DFT results

r²SCAN+rVV10 gives Ag2CO3 in P21/m, monoclinic a ρ of 6.32 g/cc, an energy above the convex hull of competing phases of -85 meV/atom and an E_coh of 4.64 eV per atom. As measured, it has a density of 6.08 g/cm³ (298 K).
DFT-r2SCAN gives Al2ScB6 in Pbam, orthorhombic a ρ of 3.35 g/cc, an energy above the convex hull of competing phases of 18 meV/atom, an E_coh of 5.73 eV per atom and a N(EF) of 0.18 per eV per atom.
DFT-r2SCAN gives Ti2Pt in I4/mmm a ρ of 10.15 g/cc, an energy above the convex hull of competing phases of 52 meV/atom, an E_coh of 5.76 eV per atom and a N(EF) of 0.52 per eV per atom.
DFT-r2SCAN gives InTi3O in Cmcm, orthorhombic a ρ of 6.13 g/cc, an energy above the convex hull of competing phases of 26 meV/atom, an E_coh of 5.13 eV per atom and a N(EF) of 0.53 per eV per atom.
r²SCAN+U predicts that Mg3Mn2O7 in Cmc21 has a ρ of 4.32 g/cc and an energy above the convex hull of competing phases of 67 meV/atom.
r²SCAN+rVV10 gives thortveitite (Sc2Si2O7) in C2/m, monoclinic a ρ of 3.41 g/cc, an energy above the convex hull of competing phases of -34 meV/atom and an E_coh of 6.95 eV per atom. Experimentally, it has a density of 3.3 g/cm³ (thortveitite).
r²SCAN+rVV10 gives Ba2HgS3 in Pnma a ρ of 5.66 g/cc, an energy above the convex hull of competing phases of -6 meV/atom and an E_coh of 4.15 eV per atom. As measured, Ba2HgS3 (Pnma) has a density of 5.59 g/cm³ (measured density).
DFT-r2SCAN gives La3BiO7 in Cmcm a ρ of 6.96 g/cc, an energy above the convex hull of competing phases of -62 meV/atom and an E_coh of 6.02 eV per atom.
DFT-r2SCAN gives pyrochlore Ti2Lu2O7 in Fd-3m, cubic a ρ of 7.41 g/cc and an E_coh of 7.04 eV per atom. As measured, Ti2Lu2O7 (Fd-3m) has a density of 7290 kg/m³, or 7.29 g/cm³.
revTPSS predicts that Ru3Co in P63/mmc, hexagonal has a ρ of 12.00 g/cc and a N(EF) of 0.96 per eV per atom.
DFT-r2SCAN predicts that Co3Ge2 in Pmma, orthorhombic has a ρ of 8.56 g/cc, an energy above the convex hull of competing phases of 46 meV/atom, an E_coh of 4.43 eV per atom and a N(EF) of 0.53 per eV per atom.
vdW-DF3-opt2 predicts that Zn2SiTe4 in I-42m, tetragonal has a ρ of 5.29 g/cc and an energy above the convex hull of competing phases of 14 meV/atom.
r²SCAN+rVV10 gives ErNa3I6 in C2, monoclinic a ρ of 4.47 g/cc and an energy above the convex hull of competing phases of 10 meV/atom.
r²SCAN+rVV10 predicts that laitakarite (Bi4Se3) has a ρ of 8.28 g/cc, an energy above the convex hull of competing phases of 5 meV/atom, an E_coh of 2.90 eV per atom and a N(EF) of 0.05 per eV per atom.
DFT-r2SCAN gives MgZn2Se3 in Cc a ρ of 4.55 g/cc, an energy above the convex hull of competing phases of 12 meV/atom and an E_coh of 3.08 eV per atom.
DFT-r2SCAN gives U2Ge3Si3 in Pmmm, orthorhombic a ρ of 9.18 g/cc, an energy above the convex hull of competing phases of 38 meV/atom, an E_coh of 4.85 eV per atom and a N(EF) of 0.60 per eV per atom.
DFT-PBEsol predicts that Sc4Sb3S in Cmmm has a ρ of 5.30 g/cc, an energy above the convex hull of competing phases of 57 meV/atom and a N(EF) of 0.33 per eV per atom.
DFT-r2SCAN predicts that Nb5N6 in P63/mcm, hexagonal has a ρ of 7.45 g/cc, an energy above the convex hull of competing phases of -33 meV/atom, an E_coh of 6.82 eV per atom and a N(EF) of 0.41 per eV per atom.
DFT-r2SCAN predicts that WLaBaNaO6 in Pnnn, orthorhombic has a ρ of 6.37 g/cc, an energy above the convex hull of competing phases of 82 meV/atom and an E_coh of 6.06 eV per atom.
DFT-r2SCAN gives GaSiO3 in P1, triclinic a ρ of 3.25 g/cc, an energy above the convex hull of competing phases of 113 meV/atom and an E_coh of 5.61 eV per atom.
DFT-r2SCAN gives SnMg2SiN4 in I-4, tetragonal a ρ of 4.29 g/cc, an energy above the convex hull of competing phases of 48 meV/atom and an E_coh of 4.70 eV per atom.
DFT-r2SCAN predicts that high-temperature hexagonal Al2BaO4 has a ρ of 4.07 g/cc, an energy above the convex hull of competing phases of -20 meV/atom and an E_coh of 6.26 eV per atom. In experiments on Al2BaO4 (P63), the density is 3.99 g/cm³.
DFT-r2SCAN predicts that double perovskite GaNaK2F6 has a ρ of 3.42 g/cc, an energy above the convex hull of competing phases of -44 meV/atom and an E_coh of 4.18 eV per atom.
DFT-r2SCAN predicts that SnZnCu2S4 in I-42m, tetragonal has a ρ of 4.60 g/cc, an energy above the convex hull of competing phases of 5 meV/atom and an E_coh of 3.61 eV per atom. In the lab, it shows a density of 4.567 g/cm³ (kesterite, powder, X-ray density, X-ray diffraction).
r²SCAN+rVV10 predicts that BaAs2 in Pc, monoclinic has a ρ of 5.40 g/cc, an energy above the convex hull of competing phases of -3 meV/atom and an E_coh of 3.77 eV per atom.
DFT-r2SCAN gives Ga4Ir4Sr3 in I-43m, cubic a ρ of 9.35 g/cc, an energy above the convex hull of competing phases of 6 meV/atom, an E_coh of 4.74 eV per atom and a N(EF) of 0.50 per eV per atom.
DFT-r2SCAN gives PbMoTi2 in P4/mmm, tetragonal a ρ of 9.28 g/cc, an energy above the convex hull of competing phases of -11 meV/atom, an E_coh of 4.61 eV per atom and a N(EF) of 0.61 per eV per atom.
DFT-r2SCAN gives Cu3IrLa2 in R-3m, rhombohedral a ρ of 10.04 g/cc, an energy above the convex hull of competing phases of 106 meV/atom, an E_coh of 4.72 eV per atom and a N(EF) of 0.66 per eV per atom.
r²SCAN+rVV10 predicts that Hg2PmTe in Cmcm, orthorhombic has a ρ of 10.38 g/cc, an energy above the convex hull of competing phases of -16 meV/atom and a N(EF) of 0.49 per eV per atom.
DFT-r2SCAN predicts that AlGd3O in Pm-3m, cubic has a ρ of 7.82 g/cc, an energy above the convex hull of competing phases of 22 meV/atom, an E_coh of 5.12 eV per atom and a N(EF) of 0.38 per eV per atom.
DFT-r2SCAN gives CuNiZr2 in P21/m, monoclinic a ρ of 7.43 g/cc, an energy above the convex hull of competing phases of 15 meV/atom, an E_coh of 5.26 eV per atom and a N(EF) of 0.59 per eV per atom.
DFT-r2SCAN gives BiAl(BO3)2 in C2 a ρ of 4.35 g/cc, an energy above the convex hull of competing phases of 26 meV/atom and an E_coh of 5.99 eV per atom.